Computed values

## product-side complex on the gas-phase ligand-exchange pathway from MoCl5 + Al(C2H5)3 to Mo(C2H5)Cl4 + Al(C2H5)2Cl, spin doublet
PBE0-D3(BJ)//ωB97X-D3(BJ) results
remark: not checked against measurements
enthalpy minus the summed enthalpies of the isolated reactants, all at 298 K: -189.0 kJ/mol

## Ir growth on Ir(211) by thermal ALD with successive exposures to Ir(hexafluoroacetylacetonate)(CO)2, O3 and H2, doses: 10 Pa for 2 s then 100 Pa for 10 s then 100 Pa for 10 s, with 5 s purges, hfac: hexafluoroacetylacetonate
a mean-field microkinetic model on rev-vdW-DF2 (worse than guessing on published processes) results
remark: this model missed its lab check; every site acts as a step edge in the model; the precursor already loosens a ligand as it lands; the model has no sink for the precursor's carbon, so any that stays limits growth; no growth of Ir; that may be false, as this functional puts deposition too far uphill
net per-cycle Ir growth at 100 °C: 0.089 atoms/nm²

## amorphous MgSiO3, one triplet O2 molecule
transition-state theory on PBE0-D3(BJ) on r²SCAN+rVV10 geometries results
remark: not checked against measurements; a learned potential made the glass; the search can miss sites where the gas takes an electron or reacts; uncertain by an order of magnitude or more; a real film may be far more permeable; in some cells a lower path may be missing, or counted from a lower form of the glass, or the gas is partly an ion, which semilocal DFT favours
log10 P (P in mol m⁻¹ s⁻¹ Pa⁻¹, dilute gas, 25 °C, median of 5 cells): -65.8
log10 P (P in mol m⁻¹ s⁻¹ Pa⁻¹, dilute gas, 200 °C, median of 5 cells): -47.2
log10 P (P in mol m⁻¹ s⁻¹ Pa⁻¹, dilute gas, 400 °C, median of 5 cells): -37.8
log10 P (P in mol m⁻¹ s⁻¹ Pa⁻¹, dilute gas, 900 °C, median of 5 cells): -28.1

## fluorinated α-Al2O3 (0001) surface bearing 15.3 bridging F atoms/nm², recoil ejection of O from the surface, initial kinetic energy 20.51 eV on the O atom 2.07 Å beneath the highest atom (O-Al bonds to the surface: 4), velocity 25° from the outward normal at a random open azimuth, 1.37 nm² cell, 0 K, one trajectory
r²SCAN molecular dynamics results
local moment μ_O (within atomic spheres, t = 67.84 fs): 1.30 μB
local moment μ_O (within atomic spheres, t = 85.84 fs): 1.55 μB
local moment μ_O (within atomic spheres, t = 103.58 fs): 1.56 μB